| formula | case | functional | remark | minimum H(molecule)–Cl(surface) distance [angstrom] | sum of the Bader net atomic charges over the adsorbed molecule [e] |
|---|---|---|---|---|---|
| chlorinated monoclinic HfO2(-111), with 2.3 terminal Cl and 6.9 bridging Cl per nm² | tetrakis(tert-butoxo)hafnium adsorbed, 1.31 nm² cell | r2SCAN+rVV10 | includes the strain of a crowded layer | 2.81 | 0.01 |